Calculated properties

Zr12InAl3 (space group P4/mmm, #123), neutral zirconium-site vacancy (site 3 of 5), 32-atom cell, from the pure elements / PBEsol / E_form 2.14 eV
TiPt6Ga (space group P4/mmm, #123), neutral nitrogen interstitial defect, 32-atom cell, from the pure elements / r2SCAN+SOC / E_form 2.64 eV
Ti5TaRu6 (space group Immm, #71), neutral antisite ruthenium on the titanium sublattice (site 1 of 3), 24-atom cell, from the pure elements / PET-OMAD-S (machine-learned potential) / E_form 2.30 eV
CoAl6Si2 (space group P31m, #157), neutral silicon-site vacancy, 27-atom cell, from the pure elements / optB86b-vdW (remark: doubtful: it includes the strain energy of another functional's geometry) / E_form 1.22 eV
Fe3Co3PdNi9 (space group Pm, #6), neutral cobalt-site vacancy (next to 1 Co, 2 Fe, 7 Ni and 2 Pd), 32-atom cell, from the pure elements / MACE-MPA-0 (machine-learned potential) / E_form 1.13 eV
Hf3Zr3IrSb2 (space group P31m), neutral Zr-on-Hf antisite, 27-atom cell, from the pure elements / vdW-DF3-opt1 (remark: doubtful: it includes the strain energy of another functional's geometry) / E_form -0.06 eV
In5Ga2P4As3 (space group Cm), neutral As vacancy (site 3 of 3), 42-atom cell, from the pure elements / PBEsol (remark: doubtful) / E_form 2.03 eV
Pb4S2SeTe (space group Pm, #6), neutral lead-site vacancy (next to 1 S, 4 Se and 1 Te), 32-atom cell, from the pure elements / rVV10 / E_form 2.31 eV